1. amorphous GeS2 network, reaction S-S + HF → S-F + H-S of one molecule with one S-S bond, at one 2.06 Å bond picked for a low transition state, with the attacked S bonded to 2 S, and the leaving S to 1 S and 1 Ge at an angle of 96° to the bond, with the molecule beside it, before it reacts: r2SCAN+rVV10 (remark: a learned potential made the glass) Bader charge of the attacked S 0.04 e, Bader charge of the leaving S -0.38 e, Bader charge of the molecule's F -0.79 e, Bader charge of the transferred H 0.74 e